HSE06 hybrid DFT predicts that substitutional Li on the Al site next to substitutional Y on the Al site in AlN (in its lowest form at each charge) (remark: not checked against measurements) has a change in defect formation energy at -1.5% volumetric strain under hydrostatic deformation, charge state -1, Fermi level at the VBM of 282 meV, a change in defect formation energy at +1.5% volumetric strain under hydrostatic deformation, charge state -1, Fermi level at the VBM of -285 meV, an E_form(ε_biax = -2%) − E_form(ε_biax = 0), (001) plane, q = -1, EF = EV of 1012 meV, an E_form(ε_biax = +2%) − E_form(ε_biax = 0), (001) plane, q = -1, EF = EV of -1122 meV, a formation enthalpy change of the defect in charge state -1 with uniaxial loading along [100] to -1% strain, preferred orientation, Fermi energy at the valence-band edge of 181 meV and a formation enthalpy change of the defect in charge state -1 with uniaxial loading along [100] to +1% strain, preferred orientation, Fermi energy at the valence-band edge of -205 meV.
HSE06 hybrid DFT gives substitutional Be on the Ga site next to substitutional Zn on the Ga site in GaN (in its lowest form at each charge) (remark: the pair may not be bound; not checked against measurements) a change in defect formation energy at -1.5% volumetric strain under hydrostatic deformation, charge state -2, Fermi level at the VBM of -85 meV, a change in defect formation energy at +1.5% volumetric strain under hydrostatic deformation, charge state -2, Fermi level at the VBM of 73 meV, an E_form(ε_biax = -2%) − E_form(ε_biax = 0), (001) plane, q = -2, EF = EV of -325 meV, an E_form(ε_biax = +2%) − E_form(ε_biax = 0), (001) plane, q = -2, EF = EV of -41 meV, a formation enthalpy change of the defect in charge state -2 with uniaxial loading along [100] to -1% strain, preferred orientation, Fermi energy at the valence-band edge of -129 meV and a formation enthalpy change of the defect in charge state -2 with uniaxial loading along [100] to +1% strain, preferred orientation, Fermi energy at the valence-band edge of -32 meV.